SrRbCsTe₂O₈ (No. 160) by r²SCAN → volume 18.8 Å³/atom